DFT results

Zr₈Co₂CuNi in P422, no. 89 by EAM (force field) → C44 51.26 GPa, polycrystalline Poisson's ratio ν (Hill average) 0.371, polycrystalline P-wave velocity 4.796 km s⁻¹, speed of sound (shear waves, polycrystal) 2.169 km s⁻¹, elastic-constant Debye temperature TD 277.5 K
CaMn2Bi2 in P-3m1 by SevenNet-0 (machine-learned potential) (remark: not the ground state) → mean atomic volume 28.5 A^3/atom
Ca4Zn in I4/m by optB88-vdW → heat of formation -0.13 eV per atom
Cs₂HgS₂ in I4/mmm, no. 139 by PET-OMat-S (machine-learned potential) → B0 12 GPa
GaAlSe₃ in Cc, no. 9 by DFT (PBEsol) → elastic-constant Debye temperature TD 245.4 K
ordered VW₀.₅Mo₀.₅ in Fm3̄m, no. 225 by HSEsol → mean atomic volume 13.9 A^3/atom
MgScPtAu in F4̄3m, no. 216 by DFT (LDA) → mean atomic volume 16.7 A^3/atom
YPt₃P in P4mm, no. 99 by DFT (r2SCAN) → mean atomic volume 17.3 A^3/atom